crystal & space group & case & method & result \\
\hline
WMo & Ama2, orthorhombic & +0.8% biaxial strain in the (010) plane & MACE-MPA-0 (machine-learned potential) & E(ε) − E(0) 1.670 meV/atom; average in-plane stress (tensile positive) 2.057 GPa \\
Mn2TeO6 & P4_2/mnm, tetragonal & -1% uniaxial strain along [110] & MACE-MPA-0 (machine-learned potential) & E(ε) − E(0) 0.649 meV/atom; tension-positive uniaxial stress -1.779 GPa \\
NaCl-type LaP & - & +1.5% biaxial strain in the (001) plane & PET-OMAD-S (machine-learned potential) & E(ε) − E(0) 5.657 meV/atom; average in-plane stress (tensile positive) 2.179 GPa \\
CsRbCl2 & P4/mmm & +1% biaxial strain in the (001) plane & PBE & E(ε) − E(0) 0.614 meV/atom; average in-plane stress (tensile positive) 0.377 GPa \\